Simulation summary

- a-InGaZnO4 obtained at a quenching rate of 270 K ps⁻¹, O atom (bonded to 1 Ga and 3 Zn at 1.95 to 2.15 Å), pristine, quenched model 5: r²SCAN with semicore states (remark: such values missed their lab check; a learned potential made the glass) nuclear quadrupole coupling constant C_Q of ¹⁷O -3.24 MHz